r2SCAN gives Pt4Rh5 [I4/mmm] an electronic DOS in a window of about ±0.2 eV centered on the Fermi energy of 1.673 states/eV per atom.